Computed values

sphalerite (zinc sulfide), point defect Mg_Zn
functional: DD-RSH-CAM
minimum Mg–S interatomic distance in charge state 0: 2.38 Å
displacement of Mg from the lattice site in charge state 0: 0.01 Å